Within vdW-DF-cx, TiMn7In (space group Imm2) (remark: doubtful) is found to have a computed E_gap of 0.00 eV.

V2Pd9Bi (space group P4/mmm) was studied in PBEsol, where its electronic density of states near the Fermi level (within about 0.4 eV) equals 0.910 states/eV per atom, its spin polarization ratio near the Fermi energy equals 53.92 % and its largest atomic spin magnetic moment equals 1.232 Bohr magnetons.

Within PBEsol, Sc4Ir2Si (space group R-3m) is found to have a formation energy from the elements of -0.79 eV/atom.

A neutral Zr monovacancy (VZr) (7-fold site) in Zr5Pb3Te (space group P63/mcm) (vs. pure elements, 36 atoms/cell) was studied in r2SCAN+SOC (remark: doubtful: it includes the strain energy of another functional's geometry), where its ΔEf equals 1.28 eV.

A neutral W monovacancy (VW) (site 2 of 2) in WIr2Rh (space group Amm2) (supercell of 32 atoms) was studied in r2SCAN, where its electronic density of states near the Fermi level (within about 0.4 eV) equals 0.564 states/eV per atom.

LaPdZn2Si (space group Imm2) was studied in MGGAC, where its electronic density of states near the Fermi level (within about 0.2 eV) equals 0.456 states/eV per atom.

Cu substituting for Ge (CuGe) in La4GeAs2 (space group I-42d) (site fraction 1/4) was studied in r2SCAN, where its lattice parameter along the a axis equals 9.214 Å, its c lattice constant equals 9.357 Å, its mean dopant–neighbour distance over the 8 closest atoms equals 3.205 Å and its volumetric strain based on volume per atom equals -0.629 %.

Sc substituting for Ti (site 2 of 3) in TiCu2Al (space group P4mm) (1 in 12) was studied in r2SCAN, where its substitutional energy equals 0.33 eV.

Within BEEF-vdW, the (010) face of Sc5As4Se (space group Immm) (8.1 Å thick) is found to have a computed E_gap of 0.00 eV.

A neutral Al-on-Sb antisite defect (AlSb) (site 4 of 6) in In6AlPSb6 (space group P1) (vs. pure elements, 28 atoms/cell) was studied in HSE06 (remark: doubtful: it includes the strain energy of another functional's geometry), where its ΔEf equals 2.43 eV.

RbSc5Te8 (space group C2/m) was studied in SCAN+rVV10, where its computed maximum gap around the Fermi energy equals 0.646 eV and its computed E_LUMO − E_HOMO equals 0.646 eV.

Bi substituting for P (BiP) in RbK2P (space group Fm-3m) (site fraction 1/8) was studied in r2SCAN+D3(BJ), where its substitutional energy equals -0.45 eV.

Within LDA, a (111) film of Mn3Sb (ca. 9 Å thick, outermost manganese exchanged for nickel) is found to have a magnetic moment per atom of 0.92 Bohr magnetons per atom.

Within PET-OMat-S (machine-learned potential), Cu8Al (space group I4/mmm) is found to have an incompressibility of 137 GPa.

triiron aluminide (space group Fm-3m) was studied in SOGGA11, where its electronic density of states near the Fermi level (within about 0.4 eV) equals 1.205 states/eV per atom, its spin polarization ratio near the Fermi energy equals -1.76 % and its largest atomic spin magnetic moment equals 2.205 Bohr magnetons. In experiments on Fe3Al (Fm-3m), the ordered moment is 2.14 μB (D03, for Fe, the other Fe site, not Fe1).

Within OFR2, Bi substituting for Sb (next to 2 Au and 3 Se) in AuSb3Se3 (space group P21/m) (1 in 12) (remark: doubtful: it includes the strain energy of another functional's geometry) is found to have a substitutional energy of -0.05 eV.

A neutral Ge vacancy (site 3 of 5) in Sn5Ge5Si6 (space group P3m1) (48-atom cell, from the pure elements) was studied in r2SCAN+rVV10+SOC (remark: doubtful: it includes the strain energy of another functional's geometry), where its ΔEf equals -0.24 eV.

Mg substituting for Ag (MgAg) (13-fold site) in Ag2Cu3 (space group P4/nmm) (site fraction 1/16) was studied in r2SCAN, where its lattice parameter along the a axis equals 2.903 Å, its c lattice constant equals 16.40 Å, its mean dopant–neighbour distance over the 13 closest atoms equals 2.855 Å and its volumetric strain based on volume per atom equals 0.087 %.

Ag5Al6 (space group C2/m) was studied in HISS, where its computed E_gap equals 0.00 eV.

ordered GaP0.8Sb0.2 (space group Cm) was studied in r2SCAN+SOC (remark: doubtful: it includes the strain energy of another functional's geometry), where its formation energy from the elements equals -0.43 eV/atom.

Within PBEsol, MgYZn4 (space group P6/mmm) is found to have an electronic density of states near the Fermi level (within about 0.4 eV) of 0.456 states/eV per atom.

Within PBEsol, a neutral Mg-on-Sn antisite in MgSc2Sn (space group P4/mmm) (32-atom cell) is found to have an electronic density of states near the Fermi level (within about 0.4 eV) of 0.960 states/eV per atom.

A neutral Te vacancy (site 1 of 3) in Mo2Re2S5Te3 (space group Pm) (48-atom cell) was studied in MS-B86bl (remark: doubtful: the cells may differ in a second way, such as a distortion that only some of them made, so their differences needn't come from the stated change), where its electronic density of states near the Fermi level (within about 0.4 eV) equals 0.369 states/eV per atom.

The (010) face of BaMg5Pt2 (space group Immm) (12.2 Å thick) was studied in PBEsol, where its workfunction equals 3.18 eV.

Within HSE06, the (001) surface of ZrPd2Cu (space group Pmmn) (9.7 Å film) is found to have an electronic density of states near the Fermi level (within about 0.2 eV) of 0.453 states/eV per atom.

The (0001) face of Rh3In4 (space group R-3m) (14.5 Å thick) was studied in HSE12s, where its electronic density of states near the Fermi level (within about 0.2 eV) equals 0.408 states/eV per atom.

A neutral H interstitial in TiTaNb6 (space group Amm2) (32-atom cell, from the pure elements) was studied in r2SCAN+SOC (remark: doubtful: it includes the strain energy of another functional's geometry), where its ΔEf equals -0.52 eV.

Within HSE06, the (100) surface of Sc6CN2 (space group C2/m) (20.6 Å film) is found to have an electronic density of states near the Fermi level (within about 0.2 eV) of 0.475 states/eV per atom.

Within HSE06, a neutral C monovacancy (VC) in Y4SnC2Bi (space group P-6m2) (vs. pure elements, 32 atoms/cell) (remark: doubtful: it includes the strain energy of another functional's geometry) is found to have a ΔEf of 1.56 eV.

A (11-20) film of LaAuGe (ca. 9 Å thick, in the ordered crystal's own setting) was studied in HISS, where its workfunction equals 3.64 eV.

The (001) surface of TaTi2O6 (space group P42/mnm) (4.5 Å film) was studied in PBEsol, where its surface energy σ equals 1.63 J/m².

Within sX-LDA, the (11-20) face of ordered Ga0.25Al0.75As0.25Sb0.75 (space group P3m1) (10.7 Å thick) is found to have an ionization energy of 5.42 eV.